Compound	Symmetry	Method	Result
orthorhombic ScYPtGa	Amm2, No. 38	DFT (r2SCAN)	volume per atom 21.1 Å3/atom
tetragonal MgZrGa$_6$	P4/mmm, No. 123	MACE-MPA-0 (machine-learned potential)	shear modulus (VRH average) 23.05 GPa; Hill-averaged Young's modulus 62.67 GPa; C$_{11}$ 109.9 GPa; C$_{12}$ 54.35 GPa; C$_{13}$ 58.74 GPa; C$_{33}$ 104.2 GPa